Calculated properties

Q: What does DFT-PBEsol give for the Ta-Ru-Ni-Cu compound TaRuNiCu (Pmmm)?
A: The lowest ω_opt(Γ) (< 0 if imaginary) is 146.7 cm^-1, the dimensionless electron–phonon coupling λ_el-ph is 0.095 and the electron MFP at 300 K is 27.30 nm.

Q: What does DFT-HSE06 give for Al2In3P4Sb (R3m) (same cell size and shape as In3Al2As4Sb)?
A: The theoretical electronic band gap is 0.00 eV.

Task: estimate the DFT-r2SCAN result for GaInSTe2 (Cc) (under biaxial strain of -1.5% in the (001) plane).
Answer: volume 31.1 A^3/atom

Task: estimate the DFT-PBEsol result for InAlSe2 (I4/mcm).
Answer: E_f -0.67 eV/atom

Task: estimate the DFT-HSE06 result for the sodium ruthenium fluoride NaRuF6 (R-3) (under biaxial strain of -0.5% in the (0001) plane) (remark: doubtful: it relaxed to a cell whose proportions differ from the given one's by over 8%).
Answer: net magnetization 0.38 Bohr magnetons per atom

Q: What does DFT-HSE06 give for W2SiGe (P2/m)?
A: The E_f is 0.42 eV/atom.

Q: What does MACE-MPA-0 (machine-learned potential) give for LaTiBN (P4/nmm) (remark: without LO-TO splitting)?
A: The ω_max(Γ) is 1105 cm^-1.

Task: estimate the HSE06+D3 result for C3BrN (P21/m).
Answer: theoretical lowest direct bandgap 4.885 eV